Simulation summary

trigonal In2Ga2SSe3 (space group #156), biaxially strained by -2% in the (0001) plane; MACE-MPA-0+D3(BJ) (machine-learned potential); energy difference ΔE with respect to the unstrained lattice 6.834 meV atom⁻¹; average in-plane stress (tensile positive) -2.109 GPa
trigonal GaAlAsSb (space group #156), ε_[0001] = -0.8%, uniaxial; PBE; energy difference ΔE with respect to the unstrained lattice 0.635 meV atom⁻¹; uniaxial normal stress (compression negative) -0.898 GPa
hexagonal WMoS2Se2 (space group #187), ε_[1-100] = +1%, uniaxial; CHGNet 0.3.0+D3(BJ) (machine-learned potential); energy difference ΔE with respect to the unstrained lattice 0.776 meV atom⁻¹; uniaxial normal stress (compression negative) 1.258 GPa
anatase (titanium dioxide), sheared by +1.5% between the [100] and [001] axes; PET-OMat-S (machine-learned potential); energy difference ΔE with respect to the unstrained lattice 0.392 meV atom⁻¹; shear stress 0.653 GPa
HfO2 (space group P42/nmc), -1% biaxial strain in the (001) plane; MACE-MPA-0 (machine-learned potential); energy difference ΔE with respect to the unstrained lattice 4.141 meV atom⁻¹; average in-plane stress (tensile positive) -6.003 GPa
orthorhombic CrVO4 (space group Cmcm), +2.4% biaxial strain in the (010) plane; PET-OMat-S (machine-learned potential) (remark: not the ground state); energy difference ΔE with respect to the unstrained lattice 8.935 meV atom⁻¹; average in-plane stress (tensile positive) 5.011 GPa
monoclinic IrNi7Ge2Si6 (space group #6), biaxially strained by +2% in the (001) plane; MACE-MPA-0 (machine-learned potential); energy difference ΔE with respect to the unstrained lattice 6.785 meV atom⁻¹; average in-plane stress (tensile positive) 4.123 GPa
orthorhombic Ag3Cu3Sn2 (space group #25), biaxially strained by +1.5% in the (100) plane; PBEsol (remark: doubtful); energy difference ΔE with respect to the unstrained lattice 3.483 meV atom⁻¹
CuPt-ordered InGaAs2, biaxially strained by +4.5% in the (0001) plane; PET-OMat-S (machine-learned potential); energy difference ΔE with respect to the unstrained lattice 35.60 meV atom⁻¹; average in-plane stress (tensile positive) 4.348 GPa
monoclinic YInN2 (space group #12), ε_[100] = -2%, uniaxial; MACE-MPA-0 (machine-learned potential); energy difference ΔE with respect to the unstrained lattice 4.649 meV atom⁻¹; uniaxial normal stress (compression negative) -5.365 GPa
GaAlSb2 (space group C2/m), +2% biaxial strain in the (001) plane, other dimensions held; r2SCAN (remark: doubtful); energy difference ΔE with respect to the unstrained lattice 8.248 meV atom⁻¹
wurtzite beryllium oxide (space group #186), +2.4% equibiaxial strain in (10-10), other strain components zero; MACE-MPA-0 (machine-learned potential); energy difference ΔE with respect to the unstrained lattice 10.99 meV atom⁻¹; average in-plane stress (tensile positive) 9.901 GPa
sanmartinite (zinc tungstate), sheared by +3% between the [100] and [010] axes; PET-MAD-S 1.6 (machine-learned potential); energy difference ΔE with respect to the unstrained lattice 0.467 meV atom⁻¹; shear stress 0.549 GPa
monoclinic silica (space group #9), ε_[010] = -1.2%, uniaxial; BKS (force field) (remark: doubtful: it relaxed to a cell whose proportions differ from the given one's by over 8%); energy difference ΔE with respect to the unstrained lattice 0.398 meV atom⁻¹; uniaxial normal stress (compression negative) -0.726 GPa
tetragonal magnesium ferrite (space group #141), ε_[100] = -0.8%, uniaxial; PET-OMat-S (machine-learned potential) (remark: doubtful); energy difference ΔE with respect to the unstrained lattice 0.432 meV atom⁻¹; uniaxial normal stress (compression negative) -1.480 GPa
trigonal InAl2P3 (space group #156), sheared by +2.4% between the [0001] and [1-100] axes; PET-OMat-S (machine-learned potential); energy difference ΔE with respect to the unstrained lattice 1.343 meV atom⁻¹; shear stress 0.815 GPa
L12 Pd3Au (space group Pm-3m), -2% biaxial strain in the (110) plane; PET-OMAD-S (machine-learned potential); energy difference ΔE with respect to the unstrained lattice 8.288 meV atom⁻¹; average in-plane stress (tensile positive) -4.525 GPa
trigonal WMo2CrN4 (space group #156), biaxially strained by -0.5% in the (0001) plane; MACE-MPA-0 (machine-learned potential); energy difference ΔE with respect to the unstrained lattice 1.129 meV atom⁻¹; average in-plane stress (tensile positive) -3.782 GPa
21R-silicon carbide, ε_[1-100] = +3%, uniaxial; SevenNet-l3i5 (machine-learned potential); energy difference ΔE with respect to the unstrained lattice 9.529 meV atom⁻¹; uniaxial normal stress (compression negative) 9.814 GPa
Hf3TiS8, sheet, under an in-plane biaxial strain of +1%; PBEsol; energy difference ΔE with respect to the unstrained lattice 2.185 meV atom⁻¹; mean normal membrane stress (tension positive) 0.945 N/m
B2 nickel monoaluminide (space group #221), ε_[001] = +3.6%, uniaxial; MACE-MPA-0 (machine-learned potential); energy difference ΔE with respect to the unstrained lattice 3.458 meV atom⁻¹; uniaxial normal stress (compression negative) 2.333 GPa
trigonal TiPBr (space group #156), biaxially strained by -0.5% in the (0001) plane; PBE+D3(BJ); energy difference ΔE with respect to the unstrained lattice 0.565 meV atom⁻¹; average in-plane stress (tensile positive) -0.678 GPa
tetragonal chromium(II) oxide (space group #131), biaxially strained by +1.6% in the (001) plane; CHGNet 0.3.0 (machine-learned potential); energy difference ΔE with respect to the unstrained lattice 2.296 meV atom⁻¹; average in-plane stress (tensile positive) 1.775 GPa
orthorhombic ZnHgSSe (space group #25), biaxially strained by -1.5% in the (001) plane; PBEsol; energy difference ΔE with respect to the unstrained lattice 2.090 meV atom⁻¹; average in-plane stress (tensile positive) -0.917 GPa
AlB2-type zirconium diboride, biaxially strained by -1.2% in the (0001) plane; PET-MAD-S 1.6 (machine-learned potential); energy difference ΔE with respect to the unstrained lattice 3.341 meV atom⁻¹; average in-plane stress (tensile positive) -4.465 GPa
monoclinic Sr2HfZrO6 (space group #14), biaxially strained by +2.4% in the (001) plane; r2SCAN; energy difference ΔE with respect to the unstrained lattice 14.41 meV atom⁻¹; average in-plane stress (tensile positive) 6.943 GPa
wurtzstannite Cu2MnGeS4, sheared by +4.5% between the [001] and [100] axes; SevenNet-l3i5 (machine-learned potential); energy difference ΔE with respect to the unstrained lattice 2.357 meV atom⁻¹; shear stress 0.872 GPa
Zr2AlN (space group P63/mmc), +0.8% biaxial strain in the (0001) plane; PET-MAD-S 1.6 (machine-learned potential); energy difference ΔE with respect to the unstrained lattice 1.871 meV atom⁻¹; average in-plane stress (tensile positive) 2.243 GPa
GeC, sheet, +1.6% uniaxial strain along a shortest lattice vector; PET-MAD-S 1.6 (machine-learned potential); energy difference ΔE with respect to the unstrained lattice 5.292 meV atom⁻¹; in-plane uniaxial stress (+ tensile, − compressive) 2.291 N/m
tetragonal Zr2N (space group #136), biaxially strained by -4.5% in the (001) plane; PET-OMat-S (machine-learned potential); energy difference ΔE with respect to the unstrained lattice 75.32 meV atom⁻¹; average in-plane stress (tensile positive) -19.25 GPa
tetragonal CoNiAl2 (space group #123), +3% equibiaxial strain in (001), other strain components zero; PET-OMat-S (machine-learned potential); energy difference ΔE with respect to the unstrained lattice 20.49 meV atom⁻¹; average in-plane stress (tensile positive) 8.589 GPa
TlAlSSe (space group R3m), +2.25% biaxial strain in the (0001) plane; r2SCAN; energy difference ΔE with respect to the unstrained lattice 8.205 meV atom⁻¹; average in-plane stress (tensile positive) 2.589 GPa